Simulation summary

Q: What does optB88-vdW on rev-vdW-DF2 geometries give for an ordered monolayer of the alcohol C10H5F17O (R-OH → RO* + H*, R = 1H,1H,2H,2H-perfluorodecyl, H* on a surface anion) on pristine (001) facet of monoclinic-phase HfO$_{2}$ (remark: not checked against measurements; the surface may rebuild to a lower form; a small difference, which magnifies errors; at one density or more, the reference surface relaxed to a lower form)?
A: The reaction energy per added molecule (on going from 1.90 to 2.53 per nm², negative if favourable) is -2.9 eV.

Q: What does r²SCAN+rVV10 give for the band of the torsion of OH bonded to Ge (mixed with the torsion of OH bonded to Si; the lower in wavenumber of 2 such; one mode per cell) at the reacting site after the step Ge-O-H* + Hf(NMe2)4 → Ge-O-Hf(NMe2)3* + HNMe2 (earlier: GeCl4 binds at O-H and loses Cl as HCl, then H2O replaces the grafted group's Cl with OH, releasing HCl (three times)) on low-cristobalite SiO$_{2}$(101) (single-silanol coverage: 4.9 nm⁻²) (A$_{cell}$ = 1.6 nm²) (remark: not checked against measurements; the product may have lower forms; less sure, as it couples to atoms that were held)?
A: The infrared intensity (per cell, field normal to the surface) is 9.7 km/mol.